Simulation summary

Formula; Symmetry; System; observed; Theory; Remark; Result
ScP2S4Br; P4/mmm; -; -; SCAN; -; electronic density of states near the Fermi level (within about 0.2 eV) 0.264 states/eV per atom
Cd3 O4 Sn1; No. 156; -; -; LAK; -; electronic density of states near the Fermi level (within about 0.2 eV) 0.137 states/eV per atom
Cr1 Mo2 N4 Ti1; No. 156; at 2.5 GPa; -; PBEsol; -; electronic density of states near the Fermi level (within about 0.2 eV) 0.465 states/eV per atom
Al1 O3 V1; No. 155; -; -; PBEsol; -; "electronic density of states near the Fermi level (within about 0.2 eV) 0.496 states/eV per atom; spin polarization near E_F 99.99 %; largest local magnetic moment (spin contribution) 1.458 μB"
TaWC2; R-3m; +2.4% uniaxial strain along [0001]; -; PBEsol; -; "electronic density of states near the Fermi level (within about 0.2 eV) 0.382 states/eV per atom; mean magnitude of the group velocity on the Fermi surface 7.548 10⁵ m/s"
As2 Pd2 Sr1; No. 139; at 8 GPa; -; PBE; -; electronic density of states near the Fermi level (within about 0.2 eV) 0.368 states/eV per atom
VCr3N4; Pmmm; -; -; PBE+rVV10L; "not the ground state; doubtful"; "electronic density of states near the Fermi level (within about 0.2 eV) 0.688 states/eV per atom; spin polarization near E_F 27.90 %; largest local magnetic moment (spin contribution) 2.582 μB"
Re1 Se2 Te2 W1; No. 156; -; -; PBE; -; electronic density of states near the Fermi level (within about 0.2 eV) 0.504 states/eV per atom
As1 F1 Hg2; No. 187; -; -; PBE+D3(BJ); -; "electronic density of states near the Fermi level (within about 0.2 eV) 0.264 states/eV per atom; mean magnitude of the group velocity on the Fermi surface 5.955 10⁵ m/s"
Co2 Mo2 Ni1 Si4; No. 156; +1.5% biaxial strain in the (0001) plane; -; PBEsol; -; "electronic density of states near the Fermi level (within about 0.2 eV) 0.585 states/eV per atom; E(ε) − E(0) 5.652 meV/atom; mean in-plane normal stress in the tension-positive convention 4.171 GPa"
As1 Ga3 N2; No. 119; -4.5% biaxial strain in the (100) plane; -; SCAN; -; electronic density of states near the Fermi level (within about 0.2 eV) 0.099 states/eV per atom
Au1 Cu4 Pd3; No. 25; -3% uniaxial strain along [001]; -; PBE; doubtful: the k-mesh, or the interpolation on it, may be too coarse; electronic density of states near the Fermi level (within about 0.2 eV) 0.402 states/eV per atom
Li2PdPbO4; I-4m2; -; -; PBEsol; -; electronic density of states near the Fermi level (within about 0.2 eV) 0.209 states/eV per atom
Nb1 Ru1; No. 166; -; -; PBEsol; -; "electronic density of states near the Fermi level (within about 0.2 eV) 1.243 states/eV per atom; mean magnitude of the group velocity on the Fermi surface 4.317 10⁵ m/s; energy relative to the CsCl-type phase 223.4 meV/atom"
BiFeO3; R3c; -1.5% biaxial strain in the (0001) plane, other dimensions held; unstrained BiFeO3 (R3c): ordered moment 3.8 μB (for Fe, approximate); LDA; not the ground state; "electronic density of states near the Fermi level (within about 0.2 eV) 0.631 states/eV per atom; spin polarization near E_F -60.86 %; largest local magnetic moment (spin contribution) 2.523 μB"
CuPt-type GaAs₀.₅Sb₀.₅; -; -; -; PBE; doubtful; electronic density of states near the Fermi level (within about 0.2 eV) 0.029 states/eV per atom
Heusler MnCo2Ga; Fm-3m; -; ordered moment 3 μB (L21, for Mn); PBEsol; -; "electronic density of states near the Fermi level (within about 0.2 eV) 0.545 states/eV per atom; mean magnitude of the group velocity on the Fermi surface 1.939 10⁵ m/s; spin polarization near E_F 75.83 %; largest local magnetic moment (spin contribution) 2.574 μB"
Ag5 Cu1 Sn2; No. 6; +2% biaxial strain in the (001) plane; -; PBE; doubtful: the k-mesh, or the interpolation on it, may be too coarse; electronic density of states near the Fermi level (within about 0.2 eV) 0.288 states/eV per atom
Al1 C1 Nb1 Ti1; No. 164; -0.75% biaxial strain in the (0001) plane; -; PBE; -; "electronic density of states near the Fermi level (within about 0.2 eV) 0.306 states/eV per atom; E(ε) − E(0) 1.835 meV/atom; mean in-plane normal stress in the tension-positive convention -2.633 GPa"
C5 Mo1 Ta4; No. 166; -; -; PBEsol; -; electronic density of states near the Fermi level (within about 0.2 eV) 0.360 states/eV per atom
ordered In₀.₅Ga₀.₅As₀.₂₅P₀.₇₅; No. 44; at 0.5 GPa; -; PBE+D3(BJ); -; electronic density of states near the Fermi level (within about 0.2 eV) 0.350 states/eV per atom
MgHg2PbO4; Pmmm; at 3 GPa; -; PBE; doubtful; electronic density of states near the Fermi level (within about 0.2 eV) 0.108 states/eV per atom
In; Fm-3m; -; -; PW91; -; "electronic density of states near the Fermi level (within about 0.2 eV) 0.459 states/eV per atom; mean magnitude of the group velocity on the Fermi surface 14.26 10⁵ m/s"
Fe4 Mn1; No. 139; -; -; LAK; -; "electronic density of states near the Fermi level (within about 0.2 eV) 0.626 states/eV per atom; spin polarization near E_F -54.79 %; largest local magnetic moment (spin contribution) 3.150 μB"